DFT results

- La2Rh4NiPtB2 (space group I4/mmm): DFT-HSE06 longitudinal sound speed in the polycrystalline material 4.977 km s⁻¹, speed of sound (shear waves, polycrystal) 2.456 km s⁻¹, Debye temperature derived from elastic moduli 331.6 K
- AcGaF6 (space group R-3m, no. 166), 8 GPa: DFT-HSE06 calculated smallest direct gap 9.006 eV
- In4AlAs3Sb2 (space group R3m, no. 160): DFT-r2SCAN (remark: without LO-TO splitting) ω_max(Γ) 318 cm⁻¹
- SrRuTeO6 (space group P312), at 20 GPa: vdW-DF2 magnetic moment per atom 0.2 μB per atom